{"formula": "PtPu(0 0 1) surface", "sg": "Cmcm", "case": "12.7 Å thick film", "xc": "DFT-PBEsol", "WF [eV]": 3.41}
{"formula": "Hf3Rh2NiGa3", "sg": "P-62m", "case": "(10-10) surface, 18.4 Å film", "xc": "SOGGA", "WF [eV]": 4.05}
{"formula": "GaZn2CuY4(11-20) surface", "sg": "R-3m", "case": "12.4 Å thick film", "xc": "r2SCAN+SOC", "WF [eV]": 3.58}
{"formula": "CoVAs", "case": "(110)-cut slab, approximately 8 Å thick, indexed in the ordered unit cell, with Fe on the outermost Co sites", "xc": "DFT-PBEsol", "WF [eV]": 4.58}
{"formula": "Hf6Sb2As(10-10) surface", "sg": "P-62m", "case": "6.5 Å thick film", "xc": "DFT-PBEsol", "WF [eV]": 3.90}
{"formula": "AlNiCoTa(1 1 0) surface", "sg": "F-43m", "case": "4.2 Å thick film", "xc": "DFT-HSE06", "WF [eV]": 4.69}
{"formula": "La2Fe2Al2C", "sg": "C2/m", "case": "(010) surface, 6.3 Å film", "xc": "r2SCAN+rVV10", "WF [eV]": 3.75}
{"formula": "ScTeSe(0 1 0) surface", "sg": "Cmcm", "case": "7.2 Å thick film", "xc": "DFT-r2SCAN", "WF [eV]": 6.17}
{"formula": "AuPd3Fe2(1 1 0) surface", "sg": "P4/mmm", "case": "5.8 Å thick film", "xc": "DFT-HSE06", "WF [eV]": 4.58}
{"formula": "AlGa4Ni5(1 1 0) surface", "sg": "P4/mmm", "case": "4.1 Å thick film", "xc": "DFT-HSE06", "WF [eV]": 4.81}
{"formula": "TaTiSb(1 0 0) surface", "sg": "I4/mmm", "case": "8.0 Å thick film", "xc": "DFT-r2SCAN", "WF [eV]": 4.29}
{"formula": "In3Ga2Te5", "sg": "I4/mmm", "case": "(100) surface, 8.6 Å film", "xc": "DFT-PBEsol", "WF [eV]": 4.53}